r2SCAN solubility by mass action in a pair-diffusion simulation gives Si:P (10 nm, 7.5×10²⁰ cm⁻³) on Si:B (1×10¹⁸ cm⁻³) annealed for 0.008 s at 1250 °C with 0.4× interstitials an active dopant concentration at zero depth of 30.7 10¹⁹ cm⁻³.

r2SCAN solubilities by mass action, with pair-diffusion equations gives 30 nm of Ge with 2×10²⁰ cm⁻³ P on 1×10¹⁷ cm⁻³ Ga, after 10000 s at 580 °C an active dopant concentration at zero depth of 2.23 10¹⁹ cm⁻³.

VASP (LDA) gives 30 nm of Ge with 1.3×10²⁰ cm⁻³ P on 1×10¹⁷ cm⁻³ Al, after 15 s at 800 °C an active dopant concentration at zero depth of 7.15 10¹⁹ cm⁻³.

VASP (LDA) predicts that 30 nm of Ge with 6×10¹⁸ cm⁻³ As on 1×10¹⁷ cm⁻³ In, after 0.004 s at 700 °C has an active dopant concentration at zero depth of 0.6 10¹⁹ cm⁻³.

r2SCAN solubility by mass action in a pair-diffusion simulation predicts that 60 nm of silicon doped with phosphorus to 1×10²¹ cm⁻³ over a background indium concentration of 1×10¹⁸ cm⁻³ following a 0.001 s anneal at 1175 °C with 0.6 times the interstitial density has an active dopant concentration at zero depth of 26.8 10¹⁹ cm⁻³.

VASP (PBE) gives 15 nm of Ge with 3×10²⁰ cm⁻³ Ga on 1×10¹⁷ cm⁻³ Sb, after 1.2 s at 700 °C an active dopant concentration at zero depth of 27.2 10¹⁹ cm⁻³.

VASP (LDA) predicts that 30 nm of Ge with 3.1×10²⁰ cm⁻³ Ga on 1×10¹⁶ cm⁻³ As, after 0.3 s at 750 °C has an active dopant concentration at zero depth of 29.4 10¹⁹ cm⁻³.

r2SCAN solubility by mass action in a pair-diffusion simulation gives the Si junction formed by driving in As from a 45 nm, 5×10²⁰ cm⁻³ doped layer into a background of 6×10¹⁷ cm⁻³ In at 1250 °C for 0.0012 s with the interstitial population scaled by 5 an active dopant concentration at zero depth of 24.0 10¹⁹ cm⁻³.